Formula & Functional & Remark & φ$_{Bp}$ [eV] \\
\hline
crystalline TaZrC$_{2}$/a-ZrO$_{2}$ interface & r2SCAN with HSE06 band edges & a learned potential made the glass; doubtful & 3.989 \\